We ran DFT-PBEsol on Zr₂Hf₂Si₃GeO₁₆ [P4̄m2, No. 115] and found that its ΔH_mix relative to HfZrSi₂O₈ (I4̄m2) and HfZrGe₂O₈ (I4̄m2) is 4.581 meV/atom.
We ran TPSS on HfZrSiGeO8 [I-4m2] (remark: doubtful: it includes the strain energy of another functional's geometry) and found that its ΔH_mix relative to HfZrSi₂O₈ (I4̄m2) and HfZrGe₂O₈ (I4̄m2) is 9.385 meV/atom.